With LDA on r2SCAN+rVV10 geometries, we obtain for the Pt(111)/wz-Al0.67Sc0.33N(0001)/Pt(111) heterostructure under short-circuit conditions (N = 8 cation planes, ordered alloy, minority cation in zigzag chains, fcc Pt strained to the film, abrupt monodomain model, Ti monolayer substituted for the interfacial electrode plane at the top, polarization directed toward the bottom interface) (remark: not checked against measurements; an electrode reconstructed) a shift of the top interface's electron barrier from the unmodified interface's of -1.12 eV.
Calculations on the Si-Ge bond-breaking step in wet etching of SiGe (modeled by the Si(GeH3)(OH)2-GeH3 cluster) by liquid water (associative route in pure H₂O, 6 explicit waters in addition to the reactants) with PBE0-D3(BJ)/SMD//B3LYP-D4 (remark: this method missed its lab check) yield a G(reactant complex) − G(separated reactants) at 25 °C of 4.3 kJ mol⁻¹, a G_rel of the 1st TS (forming Si–O bond, 25 °C, zero at separated reactants) of 59.4 kJ mol⁻¹, a relative free energy ΔG of the adduct IM1 at 25 °C (separated reactants taken as zero) of 52.9 kJ mol⁻¹, a Gibbs free energy ΔG at 25 °C of the second transition state, in which the Si–Ge bond breaks and H is transferred, referenced to infinitely separated reactants of 66.2 kJ mol⁻¹, a ΔG(IM2) relative to isolated reactants (bond cleaved, new group on central atom, T = 25 °C) of 39.7 kJ mol⁻¹ and a ΔG of the product complex vs. separated reactants (25 °C) of -74.6 kJ mol⁻¹.
With optB88-vdW on rev-vdW-DF2 geometries, we obtain for an ordered monolayer of the phosphonic acid C12H11O3P (R-PO(OH)2 → RPO3H* + ½ H2, R = biphenyl-4-yl) on (111) face of bare nickel (molecular coverage 3.21 nm⁻², 1 per periodic cell) (remark: not checked against measurements) a reaction energy per molecule relative to the uncoated surface and gas-phase molecules (negative = favorable) of -2.48 eV.
With ωB97M-V//ωB97X-D3(BJ), we obtain for the unimolecular gas-phase decomposition of Mn(SiH3)(CO)4 to Mn(CO)4 + SiH3 (remark: not checked against measurements; a ground state's spin is unsure) a bond dissociation energy at 0 K of 2.67 eV.
Calculations on Al(CH3)3 on Rh(111) + 2.5 Me-amd/nm² precoverage (1.57 nm² cell, Me-amd: N,N'-dimethylacetamidinate) with r2SCAN+rVV10//rev-vdW-DF2 (remark: the same calculation in rev-vdW-DF2 missed its lab check on clean surfaces; an adsorbed state may be short-lived; the slab's lower magnetic state isn't used; the clean surface's cell may differ in width) yield an adsorption energy difference from the bare surface (positive if weaker) of 0.60 eV.
With ωB97M-V/SMD//B3LYP-D4, we obtain for the aqueous oxidation of the Ge-Ge bond of Ge(OGeH3)3-GeH3 (a cluster model of germanium under its native oxide) by H2O2 (explicit solvation by 3 extra waters, 1 molar etchant, oxidation in more than one elementary step) (remark: this method missed its lab check) a G(reactant complex) − G(separated reactants) at 25 °C of 16.8 kJ mol⁻¹, a Gibbs free energy of the intermediate (adduct) relative to the separated reactants at 25 °C of 86.0 kJ mol⁻¹, a G_rel of TS2 (Ge–O formation + Ge–Ge scission + O–O scission + H transfer, 25 °C, zero at isolated reactants) of 121.9 kJ mol⁻¹ and a ΔG of the product complex vs. separated reactants (25 °C) of -353.6 kJ mol⁻¹.
Calculations on a Ga atom (bonded to 4 O; 3.81 Å from the defect) at an O vacancy with one H 2.1 Å away (charge -1; as H on metal; the missing O was bonded to 3 In and 1 Zn; the metals nearest to the vacant site are Zn at 1.7 Å, In at 1.7 Å, In at 2.1 Å, In at 2.6 Å and Zn at 3.6 Å) in amorphous In-Ga-Zn oxide (In:Ga:Zn = 2:1:2) with DFT-r2SCAN (remark: such values missed their lab check; a learned potential made the glass; it may ionize in a larger cell; metals trap two of the electrons, and in HSE06 such forms are almost never as stable as charge +1) yield a ⁷¹Ga NMR quadrupolar coupling parameter C_Q of -15.9 MHz and an EFG tensor asymmetry of 0.85.
Calculations on the gas-phase protolysis SiH(CH3)3 + HBr → SiHBr(CH3)2 + CH4 with transition-state theory with Eckart tunneling on CCSD(T)//ωB97X-D3(BJ) (remark: the same calculation in ωB97M-V missed its lab check on rates; its basis overbinds saddles with such heavy atoms, so the barrier is probably too low) yield a log₁₀ of the second-order rate constant (cm³ molecule⁻¹ s⁻¹) in the infinite-pressure limit at 100 °C of -34.0, a log₁₀ of the second-order rate constant (cm³ molecule⁻¹ s⁻¹) in the infinite-pressure limit at 200 °C of -29.6, a log₁₀ of the second-order rate constant (cm³ molecule⁻¹ s⁻¹) in the infinite-pressure limit at 300 °C of -26.7 and a log₁₀ of the second-order rate constant (cm³ molecule⁻¹ s⁻¹) in the infinite-pressure limit at 400 °C of -24.6.
With RPBE ΔSCF on r2SCAN+rVV10 geometries, we obtain for a C atom (in C6H18N3Ti; bonded to 3 H and N; one of 6 alike) of the adsorbed product of the step Ti(NMe2)4 → Ti(NMe2)3* + NMe2* on Mo(110)-(2×1) with 0.5 ML of O in threefold hollow sites (at a coverage of 0.89/nm²) (remark: not checked against measurements; the product may have lower forms) a core-level C 1s binding-energy shift (relative to C bonded to 3 H and N in gaseous Ti(NMe2)4, a mean over 8 such atoms, after adding the adsorbate-free surface's work function) of -0.47 eV.
With r2SCAN+rVV10, we obtain for one H2 molecule in amorphous In2O3 network (at one cell's bottleneck, in a ring of 3 In and 3 O atoms, centred 1.81 Å from the nearest atom of the undisturbed glass, closest contact H to O 1.71 Å, at the transition state) (remark: a learned potential made the glass; for the intact gas, which may also react with the glass; the barrier is only a lower bound for its path) a harmonic vibrational frequency of the guest's highest mode with the glass atoms frozen of 3530 1/cm, a rigid-host harmonic frequency ω of guest mode 2 (in descending order of frequency) of 1290 1/cm, a guest harm. vib. freq. (3rd highest, glass fixed) of 1130 1/cm, a guest harm. vib. freq. (4th highest, glass fixed) of 930 1/cm and a guest harm. vib. freq. (5th highest, glass fixed) of 870 1/cm.
With DFT-r2SCAN, we obtain for rutile GeO2 (P42/mnm) with F on 2.08% of the O sites (1.5×10²¹ cm⁻³) (periodic array of neutral dopants, at the undoped r2SCAN lattice, no spin-orbit coupling) (remark: the same calculation in HSE06 missed its lab check) an absorption-edge blueshift of the pristine host in the rigid-band approximation (RBA) at equivalent electron doping of 1.523 eV, an optical effective mass of the undoped host in the rigid-band approximation at the same electron concentration of 0.492 m0 and a rigid-band unscreened plasma energy of the pristine host at equal electron density of 2.05 eV.
With LAK on r2SCAN geometries, we obtain for the nearest metal to an H on metal at an O vacancy holding one H (charge +1) in amorphous GaZnO_x (Ga/Zn = 5/1) (remark: such values missed their lab check; a learned potential made the glass; some sites include a lasting rearrangement of the glass) a site-averaged magnitude of the ⁷¹Ga NMR quadrupolar coupling C_Q (24 such Ga sites) of 21.0 MHz, a smallest absolute ⁷¹Ga NQCC (C_Q) across 24 sites where that atom is Ga of 8.4 MHz, a magnitude of the strongest ⁷¹Ga NMR quadrupolar coupling C_Q among 24 such Ga sites of 31.4 MHz and a ⁷¹Ga NMR C_Q magnitude spread (1σ, 24 sites where that atom is Ga) of 6.0 MHz.
Calculations on HfO2 in the antipolar Pbca structure, dual-substituted on the cation sublattice with 9.38% Sc and 9.38% V (fully relaxed Hf26Sc3V3O64 supercell, one special quasi-random structure) with DFT-PBEsol (remark: not checked against measurements) yield a smallest of the three pseudocubic lattice parameters of 4.950 angstrom, a second-longest pseudocubic lattice parameter of 5.020 angstrom and a longest pseudocubic axis of 5.184 angstrom.
With r2SCAN+rVV10, we obtain for a rearranged form of amorphous Si3N4 with F and NH, after adsorbing 1.7 HF per nm² (1.16 nm² cell) (remark: a rebuilt layer, which a real surface needn't reach; one patch of a glass that a learned potential made) a total number of ruptured back bonds in the cell of 8.
With BEEF-vdW on rescaled rev-vdW-DF2 geometries, we obtain for subsurface interstitial F under the Ru(10-11) surface (1.5 F atoms/nm², most stable site up to 2.15 Å deep) (remark: the same calculation in rev-vdW-DF2 missed its lab check on pure metals) an absorption energy E_abs of F referenced to HF(g) − 1/2 H2(g) (negative when exothermic) of 5.97 eV and an energy relative to the adsorbed state F* of 6.50 eV.
With PBEsol on r2SCAN geometries, we obtain for an added Rh atom in a-LaAlO3 (net charge +2, Fermi energy at midgap, cell average over ground-state sites) (remark: not checked against measurements; a learned potential made the glass) an incorporation energy with respect to bulk Rh of 2.66 eV and a solution energy referenced to the isolated Rh atom of -4.01 eV.
With DFT-r2SCAN, we obtain for interstitial C near the interface of Al2O3 on 4H-SiC(0001) (1.1 Å into the amorphous Al2O3 from interface 1, the Si face, (0001), of 4H-SiC against Al2O3, bonded to 1 Al + 2 O at charge +2, bonded to 3 Al + 1 O at charge -2, Fermi level at the VBM of 4H-SiC, against graphite) (remark: one site in one model; not checked against measurements) a ΔEf, charge state +2 of 2.29 eV.
With DFT-r2SCAN, we obtain for Co_i diffusion in polar orthorhombic hafnium dioxide in Pca2_1, No. 29 (path: the lowest for long-range travel along one line, charge 0) (remark: the supercell may bias an open shell's anisotropy; a doubtful electronic state; not checked against measurements) an Em(ΔV/V0 = -1.5%, hydrostatic strain) of 1.683 eV, an Em(ΔV/V0 = +1.5%, hydrostatic strain) of 1.476 eV, a migration energy at -2% biaxial strain in the (001) plane of 1.809 eV, a migration energy at +2% biaxial strain in the (001) plane of 1.339 eV, an activation energy for migration with uniaxial stress along [100] giving -1% strain of 1.642 eV and an activation energy for migration with uniaxial stress along [100] giving +1% strain of 1.526 eV.
Calculations on gaseous PMe2 (name: dimethylphosphorus) with G0W0@ωB97X-D3(BJ)//ωB97X-D3(BJ) (remark: not checked against measurements) yield a binding energy of occupied level 1 counted down from the HOMO, degenerate levels counted once of 8.3 eV, a binding energy of occupied level 2 counted down from the HOMO, degenerate levels counted once of 9.6 eV, a binding energy of occupied level 3 counted down from the HOMO, degenerate levels counted once of 10.1 eV, a binding energy of occupied level 4 counted down from the HOMO, degenerate levels counted once of 12.0 eV, a binding energy of occupied level 5 counted down from the HOMO, degenerate levels counted once of 14.2 eV and a binding energy of occupied level 6 counted down from the HOMO, degenerate levels counted once of 14.4 eV.
Calculations on a Zn atom (bonded to 4 O at 1.92 to 2.04 Å) in In-Ga-Zn oxide (amorphous, 1:3:6 metal atomic ratio) (defect-free, melt-quenched sample 5) with r2SCAN with semicore states (remark: such values missed their lab check; a learned potential made the glass) yield a ⁶⁷Zn C_Q of 22.1 MHz.
Calculations on F at an interstitial site adjacent to a Mn-for-Ga substitution in wurtzite gallium(III) nitride in P6_3mc, No. 186 (charge -1, spin 2, about Cs symmetry, nucleus: Ga with 4 N at 1.96 to 2.01 Å and 1 F at 2.04 Å, 3.15 Å from the atom with the most spin, mean of 2 alike) with DFT-HSE06 (remark: the isotropic part lacks core polarization) yield a smallest-magnitude principal value of the ⁶⁹Ga hyperfine tensor of 4.07 MHz, an intermediate-magnitude principal value of the ⁶⁹Ga hyperfine tensor of 4.10 MHz and a principal value of A(⁶⁹Ga) with the greatest magnitude of 6.90 MHz.
Calculations on a neutral Pb atom on Si's site in H-covered Si(001)-2×1, strained by −1.5% in its plane (2.29 nm² cell) with r2SCAN+rVV10 yield an average Pb–host bond length for Pb in the sixth atomic layer of 2.56 angstrom and a mean lead–host bond length in the ninth atomic layer of 2.56 angstrom.
With DFT-r2SCAN, we obtain for an added Co atom in a-Zr2Al2O7 (lowest-energy site per supercell, averaged over supercells) (remark: not checked against measurements; a learned potential made the glass) an ε(+3/+2) − Ev of 0.88 eV and an ε(+2/+1) − Ev of 2.43 eV.
Calculations on thermal ALD of TiSi2 on Si-terminated C49-TiSi2(021) (axes a < c < b) from TiCpCl3, then Si2H6 (doses: 10 Pa for 2 s then 100 Pa for 10 s, with 5 s purges) with a mean-field microkinetic model on r2SCAN+rVV10//rev-vdW-DF2 (worse than guessing on published processes) (remark: this model missed its lab check; the model has no sink for the precursor's carbon, so any that stays limits growth; no growth of TiSi2, with solid SiC favoured; that may be false, as this functional puts deposition too far uphill) yield a net Si growth per cycle at 400 °C of 0.00 atoms/nm² and a net Ti growth per cycle at 400 °C of 0.00 atoms/nm².
With DD-RSH-CAM, we obtain for a Ti-for-Sn substitution in zinc orthostannate (Zn2SnO4) in P4_122, No. 91 (remark: this charge state isn't settled) a Ti–O nearest-neighbour bond length for charge +2 of 1.86 angstrom, a titanium displacement from the lattice site in the +2 charge state of 0.28 angstrom, a Ti–O nearest-neighbour bond length for charge 0 of 1.86 angstrom and a titanium displacement from the lattice site in the 0 charge state of 0.08 angstrom.
With binary-encounter-Bethe (BEB) theory on G0W0 levels//ωB97X-D3(BJ), we obtain for gaseous InMePh (name: methyl(phenyl)indium) (remark: not checked against measurements) a σ_ion (total, electron impact, 8 eV) of 0.171 Å², a σ_ion (total, electron impact, 10 eV) of 0.985 Å², a σ_ion (total, electron impact, 12 eV) of 2.32 Å², a σ_ion (total, electron impact, 15 eV) of 5.01 Å², a σ_ion (total, electron impact, 20 eV) of 9.81 Å² and a σ_ion (total, electron impact, 30 eV) of 16.5 Å².
With RPBE//rev-vdW-DF2, we obtain for Si3H8 adsorbed on Si-terminated CoSi2(111) precovered with 0.7 iPr-dad per nm² (1.49 nm² cell, iPr-dad: 1,4-diisopropyl-1,4-diazabutadiene) (remark: the same calculation in rev-vdW-DF2 missed its lab check on clean surfaces) an E_ads (negative if bound) of 0.30 eV.
With optB86b-vdW on r2SCAN geometries, we obtain for vanadium at an interstitial site in molybdenum phosphide (MoP) in P-6m2, No. 187 (remark: not checked against measurements) a heat of solution of V from bulk vanadium of 4.95 eV.
With DFT-r2SCAN, we obtain for an In atom (bonded to 6 O; 2.40 Å from the defect) at an O vacancy holding two H (charge +2; as one H on metal and a hydroxyl; the missing O was bonded to 1 In and 3 Zn; nearest metals Zn at 1.7 Å, In at 1.9 Å, Zn at 2.2 Å, Zn at 2.7 Å and In at 3.3 Å) in amorphous InZnO_x (In/Zn = 1/2) (remark: such values missed their lab check, which had only other elements; a learned potential made the glass) a ¹¹⁵In NQCC (C_Q) of -81 MHz and an EFG tensor asymmetry of 0.88.
Calculations on the reaction CNH* → CN* + H* on Al-terminated NiAl(100) with optB88-vdW//rev-vdW-DF2 (remark: not checked against measurements) yield an energy of reaction with all species adsorbed separately of -0.03 eV.
With transition-state theory on r2SCAN+rVV10, we obtain for the reaction O-H* + O-GeMe3* → (O)2GeMe2* + CH4 (later ligand exchange; following O-H* + GeMe4 → O-GeMe3* + CH4; the grafted Ge is bonded to one O of the surface) on OH-terminated amorphous SiO2 (4.1 OH nm⁻²) (simulation box cross-sectional area: 1.45 nm2) (remark: this method missed its lab check on barriers; one patch of a glass that a learned potential made) a log₁₀[k(100 °C)/s⁻¹] for the barrier-crossing step of -16.0, a log₁₀[k(200 °C)/s⁻¹] for the barrier-crossing step of -10.1, a log₁₀[k(300 °C)/s⁻¹] for the barrier-crossing step of -6.2 and a log₁₀[k(400 °C)/s⁻¹] for the barrier-crossing step of -3.5.
Calculations on the gas-phase ion-pair formation e⁻ + GeF(hmds) → Ge(hmds)⁺ + F⁻ + e⁻ (hmds: bis(trimethylsilyl)amido) with r2SCAN-D4//ωB97X-D3(BJ) (remark: not checked against measurements) yield a 0 K thermochemical threshold energy of 7.97 eV.